When H_i defect in amorphous In-Ga-Zn oxide, cation ratio In:Ga:Zn = 1:1:2 is calculated with DD-PBE0 (remark: a learned potential made the glass; not checked against measurements; leaves out levels buried in the valence band; some of its traps are shallow in r2SCAN, and may ionise in a larger cell), the standard deviation over sites of the filled Kohn-Sham defect level (charge -1, as a hydroxyl beside two trapped electrons) is 0.45 eV.